DFT results

At the rev-vdW-DF2 level, hexagonal LaPdSn(10-10) surface (P-62m, #189) (19.7 Å film) shows a workfunction of 2.94 eV. According to DFT (LDA), the (010) surface of BaMg5Ga2 (Immm) (12.2 Å film) has a workfunction of 3.38 eV.